Computed values

At the DFT-r2SCAN level, Hg3S2Se in R3m (lattice parameters set to Cd3S2Se values) shows an elastic tensor component C44 of 10.58 GPa, a ν_VRH of 0.405, a longitudinal sound velocity vl (polycrystalline) of 3.187 km s⁻¹, a shear sound speed (polycrystalline) of 1.276 km s⁻¹ and an elastic Debye temperature θD of 144.3 K.